DFT results

Within r2SCAN, tetragonal Sr₂GaTaO₆ (strontium gallium tantalate) [I4/m, No. 87] is found to have a formation energy from the elements of -3.1 eV/atom. Within r2SCAN+rVV10, the (101) facet of tetragonal Li₂CuSn₂ [I4₁/amd, No. 141] is found to have a surface energy of 0.9 J/m². Within r2SCAN+rVV10, the (001) facet of tetragonal HgTeSe₂ [P4₂/ncm, No. 138] is found to have a workfunction of 4.2 eV. triclinic SrSiO₃ (strontium metasilicate) [P-1, No. 2] was studied in HSE06, with r2SCAN's spin-orbit correction, where its calculated bandgap of the photodiode absorber equals 6.39 eV. The (111) facet of tetragonal In₂SnTe [I-42d, No. 122] was studied in r2SCAN, where its surface energy equals 0.5 J/m². The (131) surface of CsTlTe5 [Cmcm] was studied in r2SCAN+rVV10, where its surface energy equals 0.3 J/m². Within r2SCAN, the (010) facet of orthorhombic Sc₂Ni₂Cd₃ [Cmmm, No. 65] (non-spin-polarized) is found to have a surface energy of 0.9 J/m². hexagonal YSiB [P-6m2, No. 187] was studied in r2SCAN, where its bulk modulus B_0 equals 134 GPa. Within r2SCAN, monoclinic Ni₄Ge₃Si [P2₁/m, No. 11] is found to have a current spin polarization P (majority minus minority) of 0.00 %, a smallest principal plasma frequency of 4.63 eV, a highest Drude plasma frequency along any direction of 5.32 eV, a resistivity–mean free path product of 13.7 10⁻¹⁶ Ω m², a (ρλ)_min (best transport axis) of 11.4 10⁻¹⁶ Ω m² and a resistivity × electron MFP, worst axis of 17.7 10⁻¹⁶ Ω m². Within r2SCAN, rhombohedral CaIrF₆ [R-3, No. 148] is found to have a mass per unit volume of 4.81 g cm⁻³, an energy relative to competing phases of -63 meV per atom and a crystal binding energy relative to isolated atoms of 4.45 eV/atom. orthorhombic TlCuThSe₃ [Cmcm, No. 63] was studied in r2SCAN, where its net spin moment equals 0.0 μB/atom. Within Boltzmann equation in r2SCAN+U, Mg2VO3 [P-3m1] (remark: without scattering by spins) is found to have a κ_L,max/κ_L,min (r2SCAN+U, 300 K) of 1.36, a r2SCAN+U phonon thermal conductivity at 300 K in the direction of poorest heat conduction of 24.99 W/(m·K) and a r2SCAN+U BTE lattice thermal conductivity κ_lat at 300 K, averaged over x, y and z of 31.06 W/(m·K).